First-principles data

Sn2GeSi5 (space group Pm), under biaxial strain of +1.5% in the (100) plane
functional: GFN1-xTB (tight binding)
energy difference ΔE with respect to the unstrained lattice: 4.759 meV atom⁻¹
mean in-plane normal stress in the tension-positive convention: 2.040 GPa

Zr2GeSiO8 (space group I-4), under biaxial strain of +3% in the (110) plane
functional: PBEsol
energy difference ΔE with respect to the unstrained lattice: 19.88 meV atom⁻¹
mean in-plane normal stress in the tension-positive convention: 10.18 GPa

1T-HfS2 (space group P-3m1), -2% biaxial strain in the (0001) plane
functional: PET-MAD-S 1.6+D3(BJ) (machine-learned potential)
energy difference ΔE with respect to the unstrained lattice: 9.704 meV atom⁻¹
mean in-plane normal stress in the tension-positive convention: -3.619 GPa

In2AsSb (space group P3m1), [0001] axis strained uniaxially by -1.5%
functional: PET-OMat-S (machine-learned potential)
energy difference ΔE with respect to the unstrained lattice: 1.812 meV atom⁻¹
uniaxial stress (tension positive): -1.171 GPa

β-CuCl, biaxially strained by +1% in the (0001) plane, cell otherwise fixed
functional: GFN1-xTB (tight binding)
energy difference ΔE with respect to the unstrained lattice: 1.646 meV atom⁻¹
mean in-plane normal stress in the tension-positive convention: 1.233 GPa

ZrNiGe2 (space group Pmn21), under biaxial strain of +1.5% in the (001) plane
functional: PET-OMAD-S (machine-learned potential)
energy difference ΔE with respect to the unstrained lattice: 5.621 meV atom⁻¹
mean in-plane normal stress in the tension-positive convention: 3.726 GPa

Ge3C2S2 (space group P3), under biaxial strain of +1% in the (0001) plane
functional: r2SCAN
energy difference ΔE with respect to the unstrained lattice: 0.359 meV atom⁻¹
mean in-plane normal stress in the tension-positive convention: 0.428 GPa

Mn2FeCo (space group Pmm2), [001] axis strained uniaxially by +2%
functional: MACE-MPA-0 (machine-learned potential)
energy difference ΔE with respect to the unstrained lattice: 3.600 meV atom⁻¹
uniaxial stress (tension positive): 5.395 GPa

Ba2TiNbO6 (space group P4/mmm), under biaxial strain of -2% in the (001) plane
functional: PET-OMat-S (machine-learned potential)
energy difference ΔE with respect to the unstrained lattice: 12.10 meV atom⁻¹
mean in-plane normal stress in the tension-positive convention: -7.311 GPa

GeSb2Se4, free-standing 2D crystal, biaxial in-plane strain ε = +1%
functional: LDA
energy difference ΔE with respect to the unstrained lattice: 1.592 meV atom⁻¹
mean normal membrane stress (tension positive): 1.191 N/m

Sb4S3Se3 (space group Pm), under biaxial strain of +1.2% in the (001) plane
functional: PET-OMAD-S+D3(BJ) (machine-learned potential)
energy difference ΔE with respect to the unstrained lattice: 2.046 meV atom⁻¹
mean in-plane normal stress in the tension-positive convention: 1.127 GPa

2H-Ag, under biaxial strain of -2.4% in the (0001) plane
functional: PBE+D3(BJ)
remark: doubtful
energy difference ΔE with respect to the unstrained lattice: 13.78 meV atom⁻¹